In$_{2}$Ag$_{2}$MgSr (P-3m1) by HISS+SOC (remark: without LO-TO splitting) -> highest optical phonon frequency at Γ 183 1/cm